SrFe₂PAs [I4mm], tin at the arsenic position, 1-in-5 replacement by r²SCAN+SOC => ΔE_sub 2.0 eV
CoPtNi2Al2 [P4mm], Cu substituting for Co, 1 in 4 by r²SCAN => ΔE_sub 0.0 eV
Cd₅ZnS₄Se₂ [P1], bromine at the sulfur position (site 1 of 4), 1-in-8 replacement by PET-OMat-S (machine-learned potential) => ΔE_sub 0.4 eV
CdZn₅Se₆ [Cm], tellurium at the selenium position (site 1 of 6), 1-in-18 replacement by r²SCAN => ΔE_sub 0.6 eV
BaWN3 [P1], O substituting for N (site 5 of 6), 1 in 18 by r²SCAN => ΔE_sub -3.3 eV
MgYZn4 [P6/mmm], Al substituting for Mg, 1 in 6 by PET-OMat-S (machine-learned potential) => ΔE_sub 0.2 eV
Ca2LaIn9 [P4/mmm], Sr substituting for Ca, 1 in 4 by r²SCAN+SOC => ΔE_sub 0.1 eV
Sc₆As₂P₃S [P1̄], yttrium at the scandium position (next to 1 As, 3 P and 2 S), 1-in-18 replacement by HSE (remark: doubtful: it includes the strain energy of another functional's geometry) => ΔE_sub -0.2 eV
BaPt4B4 [I4/m], Ga substituting for B, 1 in 12 by GGA-PBEsol => ΔE_sub 0.3 eV
MgIrP [P2₁/c], iron at the iridium position, 1-in-8 replacement by r²SCAN => ΔE_sub 1.4 eV
fluorite-type platinum dialuminide [Fm3̄m], manganese at the platinum position, 1-in-8 replacement by r²SCAN => ΔE_sub 3.6 eV
Ca2Al2O5 [Ima2], Co substituting for Ca, 1 in 8 by r²SCAN => ΔE_sub 5.3 eV
ZnP₂O₄H₄ [Pmma], sulfur at the oxygen position (2-fold site), 1-in-16 replacement by optPBE-vdW (remark: doubtful: it includes the strain energy of another functional's geometry) => ΔE_sub 2.9 eV
Y₃AlC₃ [Pmma], gallium at the aluminum position, 1-in-4 replacement by GGA-PBEsol => ΔE_sub -0.1 eV
MgRh₂NiN [P4/mmm], gallium at the nickel position, 1-in-6 replacement by vdW-DF2 (remark: doubtful: it includes the strain energy of another functional's geometry) => ΔE_sub 0.7 eV
ordered Ge₂.₅Si₄.₅C [Pm], indium at the silicon position (site 4 of 9), 1-in-18 replacement by HSE (remark: doubtful: it includes the strain energy of another functional's geometry) => ΔE_sub 1.5 eV
WC-type molybdenum monocarbide, nickel at the molybdenum position, 1-in-18 replacement by GGA-PBEsol => ΔE_sub 3.2 eV
Zr₃Fe₂Cu₂P₄ [P3̄m1], tantalum at the zirconium position (next to 6 Cu and 6 P), 1-in-9 replacement by WC (remark: doubtful: it includes the strain energy of another functional's geometry) => ΔE_sub 2.1 eV
TiV₃In₂C₂ [P3m1], tantalum at the titanium position, 1-in-4 replacement by HSE (remark: doubtful: it includes the strain energy of another functional's geometry) => ΔE_sub 0.6 eV
ZrCuGe₂ [P4/nmm], silver at the copper position, 1-in-8 replacement by GGA-PBEsol => ΔE_sub 0.7 eV
AgC₄NH₃I [P1̄], aluminum at the carbon position (site 3 of 4), 1-in-16 replacement by DFT-LDA (remark: doubtful: it includes the strain energy of another functional's geometry) => ΔE_sub 1.8 eV
A15 Nb₃Pt [Pm3̄n], vanadium at the platinum position, 1-in-8 replacement by MS-B86bl (remark: doubtful: it includes the strain energy of another functional's geometry) => ΔE_sub 1.2 eV
anti-ThCr2Si2-type La₂BiO₂, hydrogen at the oxygen position, 1-in-10 replacement by DFT-LDA (remark: doubtful: it includes the strain energy of another functional's geometry) => ΔE_sub 4.5 eV
Cu₂C₃S₃ [P1̄], tin at the sulfur position (site 2 of 3), 1-in-12 replacement by DFT-LDA (remark: doubtful: it includes the strain energy of another functional's geometry) => ΔE_sub 1.1 eV
GeBiTe3 [P-1], As substituting for Ge, 1 in 6 by HSE (remark: doubtful: it includes the strain energy of another functional's geometry) => ΔE_sub -0.1 eV
SrCa2ZnN [Pmmm], Na substituting for Sr, 1 in 6 by optB88-vdW (remark: doubtful: it includes the strain energy of another functional's geometry) => ΔE_sub 1.0 eV
GeS2 [Fdd2], Co substituting for Ge (site 1 of 2), 1 in 12 by GGA-PBEsol (remark: doubtful) => ΔE_sub 1.8 eV
Mg2Cu3Ge [R-3m], Al substituting for Ge, 1 in 4 by PET-MAD-S 1.6 (machine-learned potential) => ΔE_sub -0.4 eV
FrAu₃Se₂ [P3̄m1], sulfur at the selenium position, 1-in-12 replacement by r²SCAN => ΔE_sub -0.1 eV
ZnC [P3̄m1], silicon at the carbon position, 1-in-18 replacement by optPBE-vdW (remark: doubtful: it includes the strain energy of another functional's geometry) => ΔE_sub 2.9 eV
zincblende aluminum antimonide, lead at the aluminum position, 1-in-27 replacement by PET-OMat-S (machine-learned potential) => ΔE_sub 1.0 eV
beta-nickel monoaluminide, iridium at the nickel position, 1-in-16 replacement by SOGGA => ΔE_sub -0.4 eV